According to r2SCAN meta-GGA, an In(Si) center in SiTa₂ in I4/mcm (25% In doping) has an a-axis lattice constant of 6.256 Å, a unit-cell parameter c of 5.160 Å, a mean dopant-site bond length (CN = 10) of 2.743 Å and a volumetric strain based on volume per atom of 5.102 %. According to r2SCAN meta-GGA, Ga₃Ir₂NiTi₃ in P6̄2m has an a-axis lattice constant of 7.102 Å, a unit-cell parameter c of 2.995 Å, a density ρ of 10.10 g cm⁻³, a ⟨d_NN⟩ of 2.553 Å and a shortest interatomic distance d_min of 2.431 Å. According to r2SCAN meta-GGA, Hf substituting for Sc in YSc2N3 in P-3m1 (1 in 8) has an a-axis lattice constant of 3.277 Å, a unit-cell parameter c of 8.042 Å, a mean dopant-site bond length (CN = 6) of 2.245 Å and a volumetric strain based on volume per atom of -0.408 %. At the r2SCAN meta-GGA level, Au₃GaMg₄ in P4/mmm shows an a-axis lattice constant of 3.304 Å, a unit-cell parameter c of 13.01 Å, a density ρ of 8.864 g cm⁻³, a ⟨d_NN⟩ of 2.829 Å and a shortest interatomic distance d_min of 2.809 Å. According to HSE06 hybrid DFT, a Ge(O) center (4-fold site) in Ca₂Ga₂O₅ in Ima2 (1/20 substitution) has an a-axis lattice constant of 15.31 Å, a b-axis lattice constant of 5.513 Å, a unit-cell parameter c of 5.423 Å, a mean dopant-site bond length (CN = 2) of 2.351 Å and a volumetric strain based on volume per atom of 5.008 %. According to r2SCAN meta-GGA, Al₅CuTi in R3m has an a-axis lattice constant of 2.812 Å and a unit-cell parameter c of 47.34 Å. At the r2SCAN meta-GGA level, Co₃NiSi₆V₂ in R3m shows an a-axis lattice constant of 3.782 Å and a unit-cell parameter c of 37.71 Å. At the r2SCAN meta-GGA level, a Sb(Si) center (site 3 of 3) in ordered Ge₁.₅Si₁.₅C₂ in C2 (1/15 substitution) shows an a-axis lattice constant of 4.606 Å, a b-axis lattice constant of 24.30 Å, a unit-cell parameter c of 3.228 Å, a mean dopant-site bond length (CN = 2) of 2.167 Å and a volumetric strain based on volume per atom of 1.252 %. According to r2SCAN meta-GGA, C₅V₂Zr₃ in R3̄m (remark: doubtful: the cell's symmetry or starting geometry may have kept it from a lower structure) has an a-axis lattice constant of 3.196 Å and a unit-cell parameter c of 38.54 Å. At the GGA-PBEsol level, a Eu(Sr) center (14-fold site) in Bi₃Sr₅ in P6₃/mcm (1/20 substitution) shows an a-axis lattice constant of 9.623 Å, a unit-cell parameter c of 7.367 Å, a mean dopant-site bond length (CN = 14) of 3.761 Å and a volumetric strain based on volume per atom of -0.782 %. According to r2SCAN meta-GGA, Pd8Ag in C2/m has an a-axis lattice constant of 9.213 Å, a b-axis lattice constant of 8.329 Å, a unit-cell parameter c of 3.945 Å, a density ρ of 11.64 g cm⁻³, a ⟨d_NN⟩ of 2.769 Å and an average distance from Ag to its 12 nearest neighbors of 2.786 Å. According to r2SCAN meta-GGA, a Te(Br) center in BrLi in F4̄3m (1/27 substitution) has an a-axis lattice constant of 5.871 Å, a mean dopant-site bond length (CN = 4) of 2.762 Å and a volumetric strain based on volume per atom of 1.234 %. According to r2SCAN meta-GGA, Cd₃STe₃Zn in Amm2 has an a-axis lattice constant of 4.409 Å, a b-axis lattice constant of 8.949 Å and a unit-cell parameter c of 12.54 Å. According to r2SCAN meta-GGA, Nb substituting for Cu in delafossite LaCuO2 in R-3m (1 in 8) has an a-axis lattice constant of 3.860 Å, a unit-cell parameter c of 17.03 Å, a mean dopant-site bond length (CN = 2) of 1.905 Å and a volumetric strain based on volume per atom of 1.248 %. At the r2SCAN meta-GGA level, a Fe(Si) center in Mn5Si3-type Nb₅Si₃ (1/12 substitution) shows an a-axis lattice constant of 7.536 Å, a unit-cell parameter c of 5.244 Å, a mean dopant-site bond length (CN = 11) of 2.727 Å and a volumetric strain based on volume per atom of -0.312 %. At the GGA-PBEsol level, Cu₄Ga₂ScTi in P4/mmm shows an a-axis lattice constant of 4.426 Å, a unit-cell parameter c of 5.836 Å, a density ρ of 7.066 g cm⁻³, a ⟨d_NN⟩ of 2.638 Å and an average distance from Ga to its 14 nearest neighbors of 2.812 Å.